Calculations on an In atom (bonded to 5 O and 1 H; to 6 O without the defect; 2.07 Å from the defect) at an O vacancy holding one H (charge +1; as H on metal; the missing O was bonded to 1 In, 2 Ga and 1 Zn; nearest metals Ga at 1.8 Å, Zn at 2.2 Å, In at 2.4 Å, Ga at 3.1 Å and Zn at 3.5 Å) in amorphous In-Ga-Zn oxide (In:Ga:Zn = 2:3:1) with r2SCAN meta-GGA (remark: not checked against measurements; a learned potential made the glass; includes a lasting rearrangement of the glass; without the cell's charged background, about 0.2 eV higher per unit of positive charge; with the core hole its sign may differ) yield an initial-state In 1s binding-energy shift (relative to its element's mean in the defect-free film) of 0.13 eV and an initial-state In 1s binding-energy shift (relative to the same atom without the defect) of -0.10 eV. Calculations on an In atom (neighbours O at 2.06, 2.11, 2.12, 2.15 and 2.29 Å; nearest metal Ga at 3.03 Å) in amorphous In-Ga-Zn-O (In:Ga:Zn = 1:3:2) (defect-free, quenched sample 6) with r2SCAN meta-GGA (remark: not checked against measurements; a learned potential made the glass) yield an initial-state In 1s binding-energy shift (relative to its element's mean in the defect-free film) of 0.51 eV.